Crystal	Space group	Case	Theory	Calculated largest spacing between adjacent energy levels near the Fermi level [eV]	Calculated gap between the highest occupied and lowest unoccupied levels [eV]
triclinic BiSb5Se6Te3	P1	neutral Va(Se) center (site 6 of 6), cell size N_atoms = 30	PBEsol0	0.994	0.994